Task: estimate the ωB97M-V//ωB97X-D3(BJ) result for gaseous SbHF (name: fluorohydridoantimony).
Answer: Sb 5p character of the excess-electron orbital in the relaxed anion 94 %, F 2p character of the excess-electron orbital in the relaxed anion 4 % and root-mean-square (RMS) radius of the orbital occupied by the extra electron in the geometry-optimized anion 1.9 Å